Simulation summary

formula  case  method  remark  Co 2p3/2 BE (vs. EF, one-point calibration to experiment) [eV]
bare Co(0001) surface  surface Co atom (bonded to 9 Co, and to Si of the adsorbate; level with the adsorbate-free surface's top heavy atom; one of 3 alike) beside reacted SiMe3Cl (split into C2H6Si (on Co), CH3 (on Co) and Cl (on Co)), adsorption density 1.19 nm⁻²  RPBE ΔSCF on r2SCAN+rVV10 geometries  its lab check passed, but had no case like this; its calibration, in a metal, may not carry over; other products may be lower; about the mean of a spin-split line  778.24